An ultrathin sheet of SnSSe (P3m1) (2 layers) was studied in DFT-LDA, where its calculated smallest direct gap equals 1.133 eV.
A tin-on-antimony substitution in CuPt-ordered In2AsSb (1 in 7) was studied in PET-OMat-S (machine-learned potential), where its substitution energy equals 0.72 eV.